Within RPBE//r2SCAN+rVV10, the reaction O-H* + [Cu(iPr-amd)]2 → O-Cu2(iPr-amd)* + HiPr-amd (first ligand exchange; iPr-amd = N,N'-diisopropylacetamidinato) on α-cristobalite SiO2(101) with 4.9 single silanols per nm² (1.63 nm² cell) (remark: not checked against measurements) is found to have an E_ads before reaction (negative = bound) of 0.46 eV, a reaction energy from separated reactants to separated products of 0.58 eV, an E(separated products) − E(separated reactants) at the best site found of 0.67 eV, a net energy change for adsorption plus surface reaction, starting from separated reactants and excluding product desorption of 1.08 eV and a ΔE for desorption of the volatile product of -0.50 eV.
The etch step (*Si)2SiBr2 + HBr(g) → (*Si)SiBr3 + *SiH (HBr breaking the Si-Si back bond; once the site has reacted with 1 HBr) on Si(111) surface with each topmost Si atom bonded to one H atom (1.15 nm² supercell) was studied in RPBE//r2SCAN+rVV10 (remark: not checked against measurements), where its E_ads of the reactant (negative if bound) equals 0.04 eV and its relative energy of the product at the best site found (separated reactants as zero) equals 0.03 eV.